First-principles data

crystal	system	method	remark	vertical photoionization energy (hole release from charge +1) [eV]
baddeleyite-type hafnium oxide	strontium substitutional on hafnium paired with a hydrogen interstitial defect, total magnetic moment 0 μB for q = +1 and 1 μB for q = 0	DD-r²SCAN	one charge is never the lowest (negative U); the host also self-traps holes; such values missed their lab check	5.68